We ran r2SCAN+rVV10 with HSE06 band edges on F-43m GaN(111)A on Pbam Ca2SnO4(010) and found that its valence offset (film less substrate) is 1.13 eV and its conduction offset (film less substrate) is -0.34 eV.
When the Pnma Pd₃B (010)/Pnma TaVO₅ (100) interface is calculated with r2SCAN+rVV10, the shortest distance across is 2.18 Å and the interface dipole is -1.61 eV.
When the C2/m HgCdO₂ (100)/Pmc2₁ ScAlN₂ (010) [wurtzite (10-10)] interface is calculated with r2SCAN+rVV10, the work of separation is 1.86 J/m², the shortest distance across is 2.09 Å and the interface dipole is 0.93 eV.
We ran r2SCAN+rVV10 on the Im3̄m W (111)/R3̄m SnSb₂Te₄ (0001) interface (remark: this method failed a lab check: work of separation) and found that its work of separation is 1.82 J/m².